{"compound": "m-HfO2", "system": "defect pair of O-site F and N at an interstitial site (F(O)–N(i)), charge +1, spin 1/2, on the O site with 3 Hf at a mean 2.08 Å, about C1 symmetry, nucleus: O with 3 Hf at 2.04 to 2.14 Å, 2.5 Å from the atom with the most spin", "method": "DD-PBE0 on HSE06 geometries", "remark": "this charge is never the stable one; the sign means little, as η is near 1", "quadrupole coupling eQVzz/h of ¹⁷O [MHz]": 0.85}
{"compound": "alpha-quartz SiO2", "space_group": "P3221", "system": "Ge on Si's site next to a vacancy of O, charge +1, spin 1/2, about C1 symmetry, nucleus: O with 1 Si at 1.61 Å and 1 Ge at 1.75 Å, 1.75 Å from the atom with the most spin, the 2nd highest in isotropic coupling's size of 3 such", "method": "r²SCAN on HSE06 geometries", "remark": "this charge is never the stable one", "quadrupole coupling eQVzz/h of ¹⁷O [MHz]": -6.38, "net spin on the atom (in its Voronoi cell) [electrons]": 0.073}
{"compound": "InGaZnO4", "space_group": "No. 10", "system": "Ga-site Pt (Pt(Ga)), Ga and Zn ordered in rows, charge +2, spin 1/2, about C1 symmetry, nucleus: O with 1 Pt at 1.91 Å, 1 Ga at 1.93 Å and 1 Zn at 2.11 Å, 1.91 Å from the atom with the most spin", "method": "r²SCAN on HSE06 geometries", "quadrupole coupling eQVzz/h of ¹⁷O [MHz]": 9.59, "net spin on the atom (in its Voronoi cell) [electrons]": 0.116}
{"compound": "monoclinic ZrO2", "space_group": "No. 14", "system": "Zr-site Ge (Ge(Zr)), charge +1, spin 1/2, about C1 symmetry, nucleus: O with 4 Zr at 2.15 to 2.29 Å, 2.53 Å from the atom with the most spin", "method": "PBEsol on HSE06 geometries", "remark": "the sign means little, as η is near 1", "quadrupole coupling eQVzz/h of ¹⁷O [MHz]": -0.56}